Relaxed structures from a DFT study of these cases:
- an O vacancy with added H near the interface of SiO2 on the polar faces of 4H-SiC
- an O vacancy near the interface of SiO2 on the polar faces of 4H-SiC

They can include metastable forms and reference structures, such as a clean host or a free molecule. Learned potentials proposed many of the starting structures, and made any amorphous part.

A periodic cell (C91H9O62Si120, charge +1), relaxed in r2SCAN:
282
Lattice="11.0972 0 0 -0.4268 11.089 0 -0.8096 0.6209 25.9901" pbc="T T T"
C 4.07 4.642 0.485
C 4.95 1.637 0.632
C 3.181 7.629 0.619
C 7.976 1.048 0.728
C 0.986 5.309 0.734
C 6.17 6.867 0.692
C 8.284 9.037 0.688
C 10.867 0.111 0.772
C 1.896 2.384 0.752
C 10.025 3.063 0.79
C 7.045 3.896 0.772
C 9.19 6.073 0.824
C 0.192 8.291 0.797
C 5.32 9.82 0.767
C 2.333 10.565 0.752
Si 3.638 2.9 1.222
Si 2.766 5.859 1.17
Si 6.61 2.18 1.343
Si 5.749 5.134 1.288
Si 4.889 8.09 1.326
Si 1.905 8.822 1.338
Si 7.045 10.328 1.268
Si 1.474 0.664 1.381
Si 0.62 3.583 1.386
Si 8.744 4.324 1.398
Si -0.215 6.591 1.44
Si 7.861 7.33 1.351
Si 9.992 9.5 1.378
Si 4.049 11.046 1.355
Si 9.646 1.368 1.496
C 2.759 5.846 3.121
C 6.602 2.153 3.229
C 3.629 2.901 3.152
C 5.734 5.115 3.187
C 7.881 7.324 3.231
C 4.885 8.076 3.209
C 1.912 8.807 3.225
C 7.042 10.315 3.185
C 4.044 11.038 3.232
C 1.478 0.67 3.257
C 9.609 1.39 3.328
C 0.627 3.612 3.26
C 8.741 4.359 3.265
C -0.216 6.575 3.289
C 10.005 9.521 3.257
Si 5.317 3.389 3.837
Si 2.349 4.127 3.818
Si 4.455 6.344 3.82
Si 1.503 7.074 3.849
Si 6.597 8.575 3.834
Si 6.178 0.432 3.857
Si 3.193 1.18 3.852
Si 0.218 1.897 3.919
Si 8.304 2.634 3.89
Si 10.451 4.846 3.892
Si 7.443 5.598 3.853
Si 9.586 7.806 3.89
Si 3.613 9.309 3.86
Si 0.625 10.027 3.877
Si 8.732 10.752 3.897
C 5.316 3.382 5.739
C 2.347 4.126 5.73
C 7.443 5.598 5.744
C 4.457 6.345 5.724
C 1.496 7.074 5.745
C 6.592 8.567 5.734
C 6.173 0.418 5.75
C 3.188 1.173 5.755
C 0.204 1.897 5.792
C 8.299 2.632 5.769
C 10.445 4.85 5.769
C 9.585 7.808 5.771
C 3.61 9.304 5.755
C 0.624 10.029 5.771
C 8.726 10.755 5.777
Si 1.484 0.668 6.4
Si 9.581 1.396 6.386
Si 6.588 2.139 6.377
Si 3.616 2.893 6.383
Si 0.642 3.629 6.38
Si 8.728 4.363 6.373
Si 5.731 5.112 6.36
Si 2.765 5.845 6.38
Si -0.215 6.579 6.372
Si 7.865 7.329 6.365
Si 4.886 8.068 6.37
Si 1.909 8.798 6.388
Si 10.012 9.532 6.399
Si 7.017 10.279 6.395
Si 4.04 11.026 6.387
C 5.725 5.113 8.246
C -0.216 6.583 8.249
C 7.859 7.333 8.243
C 1.478 0.669 8.291
C 9.575 1.392 8.259
C 6.58 2.128 8.261
C 3.613 2.886 8.284
C 0.642 3.629 8.259
C 8.727 4.36 8.251
C 2.758 5.842 8.28
C 4.885 8.064 8.268
C 1.905 8.797 8.28
C 10.009 9.535 8.285
C 7.012 10.28 8.289
C 4.034 11.02 8.286
Si 10.034 3.109 8.849
Si 6.989 3.86 8.841
Si 9.159 6.116 8.833
Si 7.871 0.918 8.916
Si 4.881 1.651 8.938
Si 1.908 2.401 8.92
Si 4.032 4.609 8.917
Si 1.049 5.349 8.91
Si 6.161 6.832 8.895
Si 3.187 7.566 8.917
Si 0.195 8.302 8.904
Si 8.293 9.046 8.909
Si 5.307 9.783 8.924
Si 2.331 10.522 8.915
Si -0.666 11.266 8.908
C 10.04 3.097 10.712
C 6.976 3.849 10.696
C 9.153 6.121 10.685
C 7.871 0.921 10.83
C 1.9 2.407 10.827
C 4.031 4.608 10.828
C 1.042 5.346 10.822
C 6.159 6.828 10.799
C 3.187 7.567 10.826
C 0.186 8.295 10.799
C 8.287 9.044 10.809
C 5.304 9.78 10.834
C 2.324 10.521 10.806
C -0.674 11.272 10.803
C 4.874 1.646 10.871
Si 8.722 4.356 11.111
Si 1.468 0.671 11.405
Si 9.58 1.425 11.449
Si 0.594 3.622 11.444
Si 5.762 5.091 11.402
Si -0.268 6.563 11.407
Si 7.873 7.3 11.405
Si 1.891 8.797 11.422
Si 10.004 9.54 11.405
Si 6.598 2.163 11.453
Si 3.593 2.897 11.493
Si 2.756 5.843 11.454
Si 4.892 8.057 11.476
Si 7.012 10.279 11.451
Si 4.018 10.993 11.485
C 8.724 4.341 12.839
C 1.473 0.669 13.265
C 5.801 5.076 13.294
C -0.303 6.534 13.319
C 7.886 7.271 13.313
C 1.867 8.792 13.3
C 10.002 9.555 13.28
C 7.008 10.281 13.346
C 9.577 1.452 13.433
C 6.609 2.175 13.389
C 0.55 3.623 13.392
C 2.768 5.854 13.362
C 4.903 8.047 13.434
C 4.015 10.971 13.417
C 3.569 2.912 13.459
Si 7.622 5.435 13.82
Si 8.346 2.874 13.885
Si 10.184 4.788 13.858
Si 4.533 6.289 13.942
Si 1.407 7.069 13.898
Si 9.579 7.817 13.882
Si 0.604 10.038 13.883
Si 8.719 10.781 13.937
Si 6.16 0.433 13.983
Si 3.16 1.138 13.959
Si 0.224 1.873 13.963
Si 5.33 3.402 13.966
Si 2.229 4.185 14.014
Si 6.645 8.529 13.984
Si 3.538 9.207 14.052
C 8.709 4.389 15.166
H 1.249 7.148 15.345
O 9.509 7.97 15.522
O 0.653 10.203 15.536
O 6.059 0.496 15.608
O 2.974 0.999 15.598
O 0.475 1.677 15.631
O 5.455 3.587 15.613
O 1.941 4.457 15.634
O 4.721 6.126 15.587
O 6.958 8.587 15.625
O 8.719 10.547 15.576
O 3.281 8.919 15.679
Si 1.546 0.524 16.207
Si 8.454 9.042 16.151
H 8.692 4.42 16.254
Si 5.102 4.863 16.538
H -0.421 2.008 16.865
Si 2.311 5.109 17.062
O 2.33 6.717 17.127
Si 2.99 8.209 17.122
Si 6.125 0.77 17.189
O 3.779 4.54 17.434
H 7.307 1.576 17.502
O 4.797 1.573 17.733
O 10.266 1.797 17.738
O 6.204 5.172 17.682
O 8.68 9.055 17.733
O 4.436 8.095 17.828
O 1.215 11.487 17.816
O 5.844 10.4 17.895
O 2.004 9.069 18.091
O 1.331 4.512 18.238
O 9.128 4.075 18.634
Si 5.425 9.043 18.663
Si 9.738 2.623 18.941
O 8.937 6.708 18.949
Si 1.407 10.309 18.942
Si 8.288 8.193 19.029
O 6.683 8.114 19.072
Si 4.375 2.228 19.155
O 2.755 2.52 19.294
Si 5.79 5.018 19.275
O 5.213 3.536 19.544
Si 1.677 3.673 19.571
Si 8.697 5.286 19.645
O -0.04 10.086 19.634
H 4.836 6.023 19.731
O 8.73 1.691 19.791
O 4.696 9.496 20.018
O 0.061 3.098 20.062
O 7.174 5.135 20.115
O 4.827 1.139 20.248
O 2.387 10.645 20.209
O 8.831 8.913 20.357
Si 3.949 10.745 20.689
O 2.209 4.569 20.806
O 9.653 5.075 20.946
Si 10.065 9.809 20.883
Si 8.74 1.259 21.373
Si -0.715 3.778 21.54
O 9.404 11.16 21.505
O 1.015 6.682 21.741
O 7.299 0.941 22.037
O 9.385 2.631 21.981
O -0.233 9.018 22.039
Si 1.642 5.259 22.175
O 4.477 10.696 22.218
O 0.436 4.194 22.566
Si 0.195 7.652 22.762
Si 5.617 11.543 23.016
O 9.968 6.825 23.224
O 2.598 5.513 23.432
O 5.256 1.604 23.798
O 1.176 7.919 24.017
O 8.889 4.465 24.091
O 4.115 3.705 24.208
O 6.219 10.684 24.222
O 2.654 1.578 24.346
O 5.109 5.996 24.298
O 3.95 8.177 24.259
O 6.686 8.268 24.27
O 2.404 10.118 24.326
O 8.739 10.383 24.333
O 0.024 11.24 24.329
O 9.813 2.042 24.363
Si 9.599 5.901 24.497
Si 3.709 5.185 24.596
Si 4.102 2.209 24.74
Si 5.34 7.52 24.819
Si 2.462 8.566 24.766
Si 7.333 9.689 24.823
Si 1.523 11.323 24.904
Si 9.664 11.624 24.909
Si 8.825 3.133 25.063
O 7.467 2.155 25.315
O -0.076 5.699 25.287
O 8.53 6.758 25.36
H 0.999 3.012 25.648
H 6.274 4.504 25.668
H -0.642 8.864 25.692
H 4.48 10.453 25.663

A periodic cell (C91H9O62Si120, charge -1), relaxed in r2SCAN:
282
Lattice="11.0972 0 0 -0.4268 11.089 0 -0.8096 0.6209 25.9901" pbc="T T T"
C 4.055 4.644 0.492
C 4.93 1.645 0.648
C 3.166 7.633 0.613
C 7.961 1.05 0.731
C 0.97 5.309 0.72
C 6.155 6.871 0.687
C 8.273 9.038 0.688
C 10.85 0.123 0.752
C 1.885 2.392 0.754
C 10.014 3.06 0.779
C 7.032 3.899 0.766
C 9.185 6.078 0.802
C 0.183 8.3 0.793
C 5.302 9.827 0.775
C 2.317 10.571 0.751
Si 3.625 2.909 1.228
Si 2.753 5.862 1.161
Si 6.596 2.185 1.34
Si 5.734 5.139 1.279
Si 7.852 7.331 1.336
Si 4.875 8.094 1.319
Si 1.896 8.828 1.332
Si 7.033 10.33 1.262
Si 1.458 0.671 1.371
Si 0.605 3.588 1.377
Si 8.739 4.328 1.378
Si -0.225 6.596 1.425
Si 9.981 9.51 1.363
Si 4.033 11.053 1.356
Si 9.634 1.374 1.488
C 2.755 5.855 3.119
C 6.599 2.163 3.229
C 3.623 2.91 3.158
C 5.731 5.123 3.184
C 7.879 7.33 3.223
C 4.881 8.083 3.206
C 1.91 8.817 3.224
C 10.004 9.533 3.249
C 7.038 10.323 3.184
C 4.039 11.047 3.236
C 1.472 0.68 3.253
C 9.607 1.399 3.324
C 0.623 3.62 3.256
C 8.74 4.368 3.253
C -0.216 6.584 3.28
Si 5.314 3.399 3.837
Si 2.346 4.138 3.817
Si 7.442 5.606 3.846
Si 4.453 6.353 3.817
Si 1.502 7.084 3.846
Si 6.596 8.582 3.829
Si 6.176 0.441 3.856
Si 3.19 1.19 3.853
Si 0.216 1.907 3.916
Si 8.303 2.645 3.884
Si 10.45 4.856 3.885
Si 9.586 7.816 3.88
Si 3.612 9.318 3.86
Si 0.624 10.038 3.874
Si 8.731 10.762 3.893
C 5.322 3.395 5.739
C 2.353 4.14 5.731
C 7.45 5.61 5.739
C 4.463 6.358 5.724
C 1.503 7.088 5.743
C 6.598 8.579 5.73
C 6.179 0.432 5.75
C 3.194 1.187 5.757
C 0.211 1.91 5.791
C 8.306 2.646 5.765
C 10.452 4.863 5.764
C 9.593 7.821 5.764
C 3.617 9.318 5.756
C 0.631 10.043 5.77
C 8.733 10.768 5.774
Si 1.493 0.682 6.405
Si 9.588 1.409 6.386
Si 6.595 2.153 6.379
Si 3.623 2.907 6.388
Si 0.65 3.643 6.381
Si 8.737 4.376 6.371
Si 5.739 5.126 6.361
Si 2.773 5.859 6.383
Si -0.207 6.593 6.37
Si 7.873 7.342 6.362
Si 4.894 8.082 6.373
Si 1.918 8.813 6.391
Si 10.02 9.545 6.399
Si 7.024 10.292 6.396
Si 4.047 11.04 6.393
C 8.743 4.377 8.245
C 5.739 5.131 8.244
C -0.199 6.6 8.245
C 7.874 7.351 8.236
C 1.496 0.687 8.293
C 9.59 1.409 8.256
C 6.593 2.145 8.261
C 3.628 2.903 8.287
C 0.658 3.646 8.258
C 2.773 5.86 8.281
C 4.9 8.083 8.269
C 1.923 8.816 8.281
C 10.025 9.553 8.281
C 7.026 10.297 8.287
C 4.05 11.038 8.29
Si 7.005 3.878 8.844
Si 9.175 6.134 8.832
Si 7.888 0.936 8.922
Si 1.925 2.419 8.931
Si 10.052 3.126 8.853
Si 4.048 4.626 8.927
Si 1.067 5.365 8.916
Si 6.177 6.851 8.898
Si 3.204 7.584 8.928
Si 0.215 8.319 8.906
Si 8.31 9.065 8.91
Si 5.322 9.803 8.937
Si 2.35 10.541 8.93
Si -0.648 11.285 8.913
Si 4.896 1.668 8.952
C 10.065 3.118 10.709
C 6.999 3.873 10.691
C 9.177 6.143 10.678
C 7.894 0.945 10.826
C 1.926 2.43 10.834
C 4.055 4.628 10.833
C 1.068 5.364 10.823
C 6.182 6.852 10.793
C 3.212 7.586 10.833
C 0.217 8.314 10.792
C 8.313 9.067 10.8
C 5.327 9.804 10.843
C 2.354 10.545 10.82
C -0.647 11.296 10.799
C 4.897 1.667 10.882
Si 8.747 4.378 11.112
Si 1.494 0.696 11.424
Si 5.787 5.116 11.409
Si -0.242 6.583 11.408
Si 7.898 7.323 11.405
Si 1.919 8.82 11.44
Si 10.036 9.561 11.399
Si 9.604 1.448 11.457
Si 6.624 2.189 11.465
Si 3.619 2.918 11.52
Si 0.618 3.642 11.461
Si 2.782 5.863 11.473
Si 4.92 8.081 11.491
Si 7.04 10.304 11.46
Si 4.048 11.017 11.527
C 8.756 4.366 12.835
C 1.504 0.699 13.276
C 5.832 5.107 13.286
C -0.271 6.557 13.304
C 7.917 7.297 13.298
C 1.905 8.817 13.312
C 10.047 9.576 13.255
C 7.049 10.308 13.34
C 9.605 1.477 13.419
C 6.642 2.212 13.379
C 0.58 3.645 13.401
C 2.8 5.876 13.378
C 4.941 8.074 13.434
C 3.604 2.938 13.478
C 4.057 11 13.471
Si 7.655 5.463 13.817
Si 8.373 2.901 13.889
Si 10.214 4.815 13.861
Si 1.434 7.093 13.909
Si 9.611 7.844 13.866
Si 0.64 10.067 13.897
Si 8.766 10.798 13.922
Si 6.225 0.476 14.041
Si 3.187 1.167 14.008
Si 0.244 1.894 13.996
Si 5.372 3.438 13.989
Si 2.258 4.205 14.049
Si 4.574 6.318 13.962
Si 6.687 8.563 13.99
Si 3.578 9.221 14.093
C 8.743 4.427 15.161
H 1.248 7.166 15.349
O 9.539 7.984 15.487
O 0.691 10.236 15.539
O 8.846 10.544 15.537
O 6.261 0.616 15.63
O 2.948 1.063 15.632
O 0.427 1.686 15.649
O 5.539 3.673 15.608
O 4.791 6.175 15.592
O 7.011 8.628 15.618
O 1.965 4.452 15.656
O 3.339 8.867 15.696
Si 1.514 0.575 16.246
H 8.727 4.459 16.248
Si 8.51 9.077 16.165
Si 5.166 4.919 16.576
H 10.155 1.833 16.997
Si 2.344 5.086 17.11
O 2.298 6.698 17.09
Si 3.002 8.17 17.152
Si 6.5 0.671 17.279
H 7.354 10.934 17.319
O 3.836 4.563 17.417
O 5.143 1.675 17.693
O 6.209 5.266 17.748
O 8.829 8.944 17.716
O 9.736 1.545 17.814
O 1.178 11.51 17.844
O 4.383 7.939 17.943
O 5.307 10.365 17.898
O 2.003 9.083 18.042
Si 8.251 2.102 18.231
O 1.467 4.485 18.326
O 8.524 3.753 18.476
O 8.862 6.466 18.669
Si 5.367 8.986 18.694
Si 8.337 7.985 18.916
Si 1.434 10.309 18.936
O 6.732 8.147 18.956
Si 4.632 2.198 19.111
O 3.033 2.534 19.247
Si 5.838 5.045 19.36
Si 8.629 5.04 19.434
O 5.41 3.517 19.62
Si 1.903 3.604 19.636
O 0.013 10.007 19.638
O 8.067 1.421 19.745
H 4.812 5.977 19.817
O 4.99 1.047 20.195
O 0.554 2.892 20.195
O 7.21 5.265 20.201
O 4.775 9.349 20.163
O 2.472 10.621 20.159
O 8.994 8.549 20.277
O 9.811 4.805 20.519
Si 4.033 10.694 20.658
Si 10.033 9.672 20.793
O 2.42 4.595 20.856
Si 8.615 1.154 21.215
Si -0.536 3.549 21.215
O 9.193 10.96 21.294
O 9.491 2.448 21.688
O 1.054 6.683 21.727
O -0.259 9.013 22.049
Si 1.624 5.211 22.131
O 7.325 0.933 22.21
O 4.45 10.718 22.238
O 0.362 4.205 22.436
Si 0.196 7.631 22.719
Si 5.597 11.529 23.05
O 9.974 6.787 23.187
O 2.498 5.469 23.485
O 5.234 1.575 23.867
O 1.148 7.919 24.014
O 8.82 4.475 24.105
O 4.122 3.708 24.231
O 9.775 2.052 24.311
O 5.056 6.003 24.294
O 3.934 8.202 24.26
O 6.682 8.242 24.277
O 2.378 10.127 24.331
O 8.7 10.392 24.328
O 6.139 10.64 24.286
O -0.004 11.246 24.329
O 2.619 1.599 24.369
Si 9.597 5.884 24.46
Si 3.657 5.181 24.582
Si 2.433 8.569 24.746
Si 4.076 2.213 24.753
Si 5.314 7.522 24.805
Si 7.306 9.681 24.819
Si 1.496 11.332 24.897
Si 9.627 11.641 24.872
Si 8.8 3.132 25.038
O 7.457 2.141 25.325
O -0.089 5.665 25.281
O 8.569 6.786 25.346
H 0.995 3.025 25.648
H 6.252 4.505 25.661
H -0.644 8.872 25.687
H 4.463 10.462 25.672

A periodic cell (C91H9O62Si120, net moment 1 μB), relaxed in r2SCAN:
282
Lattice="11.0972 0 0 -0.4268 11.089 0 -0.8096 0.6209 25.9901" pbc="T T T"
C 4.079 4.642 0.511
C 4.951 1.64 0.633
C 3.183 7.63 0.627
C 7.976 1.049 0.731
C 0.985 5.309 0.727
C 6.171 6.87 0.7
C 8.286 9.038 0.689
C 10.866 0.117 0.756
C 1.901 2.388 0.753
C 10.027 3.058 0.781
C 7.047 3.896 0.777
C 9.194 6.074 0.814
C 0.195 8.294 0.799
C 5.32 9.821 0.771
C 2.333 10.566 0.751
Si 3.642 2.902 1.227
Si 2.767 5.858 1.171
Si 6.61 2.181 1.344
Si 5.754 5.137 1.297
Si 7.866 7.331 1.347
Si 4.891 8.091 1.329
Si 1.907 8.823 1.339
Si 7.047 10.328 1.266
Si 1.474 0.666 1.373
Si 0.62 3.584 1.379
Si 8.751 4.323 1.389
Si -0.214 6.591 1.434
Si 9.994 9.506 1.369
Si 4.049 11.048 1.351
Si 9.648 1.37 1.489
C 2.761 5.845 3.125
C 6.604 2.153 3.232
C 3.631 2.899 3.158
C 5.74 5.115 3.195
C 7.886 7.324 3.231
C 4.888 8.075 3.213
C 1.915 8.808 3.228
C 7.044 10.314 3.187
C 4.046 11.038 3.233
C 1.479 0.67 3.255
C 9.612 1.39 3.325
C 0.63 3.611 3.258
C 8.746 4.358 3.262
C -0.212 6.574 3.287
C 10.009 9.524 3.253
Si 5.32 3.388 3.84
Si 2.351 4.126 3.819
Si 4.458 6.343 3.822
Si 1.506 7.074 3.849
Si 6.601 8.574 3.835
Si 6.18 0.431 3.857
Si 3.195 1.18 3.852
Si 0.22 1.897 3.917
Si 8.308 2.634 3.888
Si 10.455 4.845 3.89
Si 7.449 5.597 3.853
Si 9.591 7.807 3.886
Si 3.616 9.309 3.861
Si 0.628 10.028 3.876
Si 8.736 10.753 3.894
C 5.32 3.38 5.742
C 2.35 4.124 5.732
C 7.449 5.595 5.745
C 4.46 6.342 5.728
C 1.5 7.072 5.746
C 6.596 8.565 5.735
C 6.176 0.416 5.751
C 3.191 1.171 5.757
C 0.207 1.896 5.792
C 8.303 2.63 5.769
C 10.45 4.848 5.769
C 9.591 7.807 5.769
C 3.614 9.303 5.757
C 0.628 10.028 5.772
C 8.73 10.754 5.777
Si 1.488 0.667 6.403
Si 9.585 1.394 6.387
Si 6.592 2.136 6.378
Si 3.619 2.891 6.387
Si 0.646 3.627 6.382
Si 8.734 4.36 6.374
Si 5.736 5.11 6.362
Si 2.769 5.842 6.383
Si -0.21 6.577 6.373
Si 7.871 7.326 6.365
Si 4.89 8.066 6.372
Si 1.914 8.797 6.389
Si 10.016 9.53 6.399
Si 7.021 10.277 6.396
Si 4.043 11.025 6.39
C 5.73 5.109 8.247
C -0.21 6.579 8.25
C 7.865 7.33 8.241
C 1.483 0.667 8.294
C 9.58 1.389 8.26
C 6.584 2.124 8.262
C 3.617 2.883 8.288
C 0.648 3.625 8.261
C 8.734 4.355 8.252
C 2.762 5.839 8.282
C 4.889 8.061 8.269
C 1.911 8.794 8.281
C 10.014 9.532 8.284
C 7.017 10.277 8.289
C 4.038 11.018 8.288
Si 6.995 3.855 8.844
Si 9.165 6.111 8.834
Si 7.876 0.915 8.92
Si 4.885 1.649 8.944
Si 1.913 2.398 8.929
Si 10.042 3.104 8.856
Si 4.036 4.605 8.923
Si 1.055 5.344 8.916
Si 6.167 6.828 8.895
Si 3.191 7.562 8.922
Si 0.201 8.298 8.906
Si 8.299 9.043 8.909
Si 5.311 9.781 8.926
Si 2.335 10.519 8.92
Si -0.662 11.263 8.912
C 10.05 3.09 10.718
C 6.983 3.843 10.696
C 9.161 6.114 10.683
C 7.876 0.917 10.832
C 1.906 2.403 10.836
C 4.037 4.604 10.832
C 1.05 5.338 10.828
C 6.165 6.824 10.794
C 3.191 7.561 10.83
C 0.194 8.289 10.798
C 8.294 9.04 10.804
C 5.308 9.778 10.832
C 2.327 10.517 10.809
C -0.669 11.267 10.805
C 4.879 1.644 10.876
Si 8.73 4.349 11.115
Si 1.471 0.667 11.415
Si 5.769 5.086 11.403
Si -0.26 6.555 11.409
Si 7.88 7.294 11.401
Si 1.896 8.793 11.43
Si 10.013 9.534 11.406
Si 9.584 1.419 11.46
Si 6.604 2.158 11.464
Si 3.599 2.895 11.51
Si 0.602 3.617 11.465
Si 2.762 5.836 11.467
Si 4.899 8.054 11.474
Si 7.017 10.274 11.45
Si 4.02 10.991 11.49
C 8.733 4.33 12.839
C 1.472 0.666 13.272
C 5.809 5.07 13.286
C -0.292 6.525 13.312
C 7.895 7.263 13.298
C 1.875 8.787 13.307
C 10.014 9.545 13.275
C 7.013 10.27 13.339
C 9.578 1.442 13.438
C 6.615 2.167 13.399
C 0.56 3.618 13.421
C 2.777 5.848 13.377
C 4.912 8.045 13.418
C 4.013 10.97 13.415
C 3.577 2.911 13.475
Si 7.631 5.43 13.816
Si 8.352 2.871 13.903
Si 10.187 4.783 13.869
Si 4.548 6.289 13.939
Si 1.413 7.063 13.91
Si 9.589 7.804 13.871
Si 0.612 10.034 13.897
Si 8.724 10.763 13.935
Si 6.162 0.418 13.984
Si 3.156 1.137 13.972
Si 0.22 1.863 13.989
Si 5.342 3.401 13.98
Si 6.654 8.517 13.976
Si 2.241 4.183 14.063
Si 3.551 9.203 14.053
C 8.708 4.4 15.165
H 1.247 7.141 15.354
O 9.521 7.927 15.506
O 0.665 10.2 15.547
O 6.046 0.426 15.601
O 2.938 1.019 15.604
O 5.493 3.608 15.617
O 4.78 6.154 15.57
O 6.968 8.55 15.612
O 8.736 10.486 15.559
O 0.41 1.641 15.655
O 1.988 4.454 15.687
O 3.328 8.919 15.676
Si 8.465 8.993 16.147
Si 1.514 0.538 16.231
H 8.691 4.423 16.251
Si 5.18 4.907 16.538
H 10.034 1.627 16.575
O 9.201 1.703 17.074
Si 2.383 5.115 17.125
O 2.373 6.733 17.108
Si 3.042 8.215 17.128
Si 6.072 0.691 17.189
O 3.875 4.582 17.438
H 7.088 1.656 17.515
O 6.299 5.255 17.646
O 4.68 1.361 17.738
O 8.709 8.987 17.721
O 4.481 8.071 17.838
O 1.161 11.514 17.84
O 5.927 10.328 17.872
O 2.072 9.119 18.067
O 1.505 4.564 18.373
O 8.962 3.885 18.53
Si 9.372 2.287 18.575
Si 5.5 8.992 18.674
O 8.984 6.569 18.799
Si 1.457 10.332 18.948
Si 8.356 8.05 18.986
Si 4.525 2.17 19.141
O 6.743 8.041 19.074
Si 5.934 4.959 19.238
O 5.527 3.4 19.33
O 2.992 2.615 19.384
Si 8.786 5.139 19.538
O 8.374 1.508 19.66
Si 1.903 3.741 19.727
O 0.036 10.03 19.652
H 4.885 5.833 19.755
O 4.778 9.469 20.028
O 7.277 5.147 20.121
O 2.48 10.682 20.177
O 4.997 1.109 20.26
O 0.555 3.055 20.316
O 8.96 8.718 20.315
O 9.844 4.966 20.746
Si 4.04 10.737 20.679
Si 10.076 9.753 20.846
O 2.457 4.714 20.928
Si 8.699 1.238 21.234
Si -0.505 3.679 21.392
O 9.31 11.081 21.363
O 9.493 2.564 21.762
O 1.061 6.747 21.776
O 7.334 0.973 22.099
O -0.244 9.057 22.084
Si 1.673 5.31 22.222
O 4.517 10.683 22.229
O 0.438 4.28 22.586
Si 0.187 7.676 22.774
Si 5.643 11.56 23.022
O 9.961 6.828 23.212
O 2.56 5.59 23.543
O 5.25 1.612 23.799
O 8.852 4.471 24.096
O 1.129 7.955 24.066
O 4.09 3.718 24.21
O 9.782 2.041 24.317
O 5.115 5.993 24.324
O 3.943 8.174 24.27
O 6.679 8.274 24.274
O 2.415 10.123 24.336
O 8.74 10.376 24.331
O 6.213 10.7 24.255
O 0.023 11.251 24.326
O 2.649 1.583 24.354
Si 9.598 5.893 24.474
Si 3.703 5.198 24.623
Si 4.097 2.218 24.733
Si 5.336 7.523 24.823
Si 2.452 8.567 24.77
Si 7.331 9.695 24.822
Si 1.522 11.325 24.899
Si 9.655 11.634 24.882
Si 8.814 3.132 25.044
O 7.459 2.155 25.322
O -0.084 5.684 25.286
O 8.545 6.768 25.354
H 1.009 3.019 25.647
H 6.27 4.507 25.673
H -0.634 8.866 25.694
H 4.48 10.452 25.668
